Simulation summary

With r2SCAN+rVV10, we obtain for the reaction Al(CH3)3(g) → Al(CH3)2* + CH3* (dissociative adsorption; the two halves go to the two atoms of one dimer) at whichever two nearby dimer atoms give the lowest path (bare Ge and bare Ge) on clean Ge(001)-2×1 (2.56 nm² cell) a length of the new Al-Ge bond in the product of 2.44 Å and a length of the new C-Ge bond in the product of 1.97 Å.